{"compound": "TiV2Co6Sn3", "space_group": "Immm", "system": "at 4 gigapascals", "method": "DFT (PBEsol)", "magnetic moment [μB per atom]": 0.64}
{"compound": "strontium orthostannate", "space_group": "Cmce", "system": "under biaxial strain of -3% in the (100) plane", "method": "MACE-MPA-0+D3(BJ) (machine-learned potential)", "volume [Å³ per atom]": 14.5}
{"compound": "YCuSTe", "space_group": "R-3m", "method": "PET-OMAD-S (machine-learned potential)", "lowest optical phonon at the zone centre (negative if imaginary) [cm⁻¹]": 15.40}
{"compound": "GaSc2BP4", "space_group": "Pm", "method": "DFT (r2SCAN)", "mean distance from the Sc site to its 4 nearest neighbours [Å]": 2.664}